Compound  Space group  System  Method  Remark  Result  experiment
cotunnite-type cadmium fluoride  -  (010) biaxial strain, ε_∥ = +3%, ε_⊥ = 0  BLYP  doubtful  directional harmonic mean hole mass ⟨1/m_h*⟩⁻¹ 7.944 m0  -
hexagonal Bi2CN2O2  #194  -  SCAN  -  directional harmonic mean hole mass ⟨1/m_h*⟩⁻¹ 1.681 m0  -
monoclinic C24H28N2O4  #15  -  optB88-vdW  doubtful  directional harmonic mean hole mass ⟨1/m_h*⟩⁻¹ 4.141 m0  -
Si2GeC3  Cm  -  r²SCAN  -  directional harmonic mean hole mass ⟨1/m_h*⟩⁻¹ 0.621 m0  -
monoclinic zirconium platinum sulfide ZrPt2S6  #12  -  TASK  -  directional harmonic mean hole mass ⟨1/m_h*⟩⁻¹ 1.788 m0  -
β-vanadium pentoxide  #11  uniaxial [010] strain of +1%  rev-vdW-DF2  -  directional harmonic mean hole mass ⟨1/m_h*⟩⁻¹ 2.471 m0; strain-induced change in total energy 0.787 meV atom⁻¹; uniaxial normal stress (compression negative) 2.215 GPa  -
tetragonal ordered Ga0.5Al0.5As  #115  +5.4% shear, axes [100] and [001]  r²SCAN  -  directional harmonic mean hole mass ⟨1/m_h*⟩⁻¹ 0.203 m0; strain-induced change in total energy 12.24 meV atom⁻¹; shear component of the stress tensor 3.181 GPa  -
In3GaTe4  -  sheet, -0.75% uniaxial strain along a shortest lattice vector  LDA  -  directional harmonic mean hole mass ⟨1/m_h*⟩⁻¹ 2.516 m0  -
LiCuZnHfS4  P222  -1% uniaxial strain along [010]  PBEsol  doubtful  directional harmonic mean hole mass ⟨1/m_h*⟩⁻¹ 1.343 m0  -
rhombohedral ordered Mg0.25Cd0.75S  #160  -  TASK  -  directional harmonic mean hole mass ⟨1/m_h*⟩⁻¹ 0.568 m0  -
rhombohedral gallium(II) sulfide  #166  1 GPa  mBEEF  -  directional harmonic mean hole mass ⟨1/m_h*⟩⁻¹ 0.482 m0  -
GeH3Cl  Cmc21  at 2 GPa  MGGAC  doubtful  directional harmonic mean hole mass ⟨1/m_h*⟩⁻¹ 1.228 m0  -
hexagonal zinc selenide  #186  -  r²SCAN  -  directional harmonic mean hole mass ⟨1/m_h*⟩⁻¹ 0.302 m0  ZnSe (zincblende, F-43m): hole mass = 0.6 m_e
YAgSe2  C2/m  -  GLLB-SC  -  directional harmonic mean hole mass ⟨1/m_h*⟩⁻¹ 0.415 m0  -
Li4OBr2  I4/mmm  -1% biaxial strain in the (110) plane  PBEsol  -  directional harmonic mean hole mass ⟨1/m_h*⟩⁻¹ 1.562 m0; strain-induced change in total energy 0.771 meV atom⁻¹; mean biaxial stress (tension positive) -0.829 GPa  -
tetragonal MnPb4S2Te3  #107  -  r²SCAN  -  directional harmonic mean hole mass ⟨1/m_h*⟩⁻¹ 0.340 m0; maximum atom-resolved spin moment 4.450 Bohr magnetons  -